GdSnO [P4/nmm, No. 129] by r2SCAN → bulk modulus 76 GPa
C₁₉H₂₁NO₃ [P1, No. 1] by r²SCAN+rVV10 → electron mass (at 7° from a) 2.8 m_e, electron mass (at 19° from [01−1]) 21 m_e, electron mass (at 18° from the normal to the ab plane) 37 m_e
ordered SrMg₀.₅Zn₁.₅Al₂ [P4̄m2, No. 115] by r2SCAN → interband ε2 (3 eV) 14, interband ε2 (5 eV) 4.0
Hg₂SnCl₂ [R3̄m, No. 166] by r²SCAN+rVV10 → distance to the next valence band 1.40 eV
PrCuO₂ [R3̄m, No. 166] by r2SCAN → mean Bader basin volume (Pr) 18.2 Å³, mean Bader basin volume (Cu) 21.8 Å³, mean Bader basin volume (O) 15.4 Å³
GaCmI [P3̄m1, No. 164] by r²SCAN+rVV10 → calculated band gap 0.0 eV
V2W3Mo3 [Immm] by r2SCAN → plasma frequency 6.29 eV, rms Fermi velocity 6.96 ×10⁵ m/s, resistivity times mean free path 9.63 ×10⁻¹⁶ Ω m², lowest plasma frequency 5.56 eV, highest plasma frequency 6.64 eV, resistivity times mean free path along best axis 8.59 ×10⁻¹⁶ Ω m²
FeZn₁₅ [P6̄m2, No. 187] by r2SCAN → log moment slope with log volume 0.79, hydrostatic bulk modulus 98.2 GPa
ScZnInSn [Pmmm, No. 47] by r2SCAN → absorption of a small sphere in water (400 to 700 nm) 14 μm²/μm³, absorption of a small sphere in water (700 to 1350 nm) 3.7 μm²/μm³
TaPd₂Se₃ [P2₁/m, No. 11] by r²SCAN+rVV10 → formation energy -0.6 eV/atom
CsMnBr3 [P63/mmc] by r²SCAN+SOC → magnetic anisotropy constant -0.081 MJ/m³, magnetic anisotropy energy -0.081 meV per magnetic atom
SrIr₂CuGa₄ [R3̄m, No. 166] by r2SCAN → states at the Fermi level 0.50 per eV per atom